DFT results

At the r2SCAN level, Zr4BiAs3Se4 (Cm) shows a density of 7.109 g/cm³, a mean distance to the nearest neighbour of 2.686 Å, a lattice constant a of 6.550 Å, a lattice constant b of 12.95 Å, a lattice constant c of 6.552 Å and a β of the conventional cell of 110.4 °.